{"formula": "indium aluminum sulfide InAlS₃", "sg": "R32, rhombohedral", "case": "germanium-on-indium substitution (Ge_{In}), 1 out of 6", "xc": "PBE", "substitutional energy [eV]": 1.23}
{"formula": "rock-salt CsF", "sg": "Fm-3m, cubic", "case": "potassium-on-cesium substitution (K_{Cs}), 1 out of 16", "xc": "rev-vdW-DF2", "remark": "doubtful: it includes the strain energy of another functional's geometry", "substitutional energy [eV]": 0.13}